Computed values

* Ag (111): the study of adsorption in BEEF-vdW (on RPBE's structures) σ(E_ads) of COOH from the BEEF-vdW ensemble 0.19 eV, BEEF-vdW error estimate for the adsorption energy of COOH relative to that of HCOO 0.15 eV, σ(E_ads) of HCOO from the BEEF-vdW ensemble 0.23 eV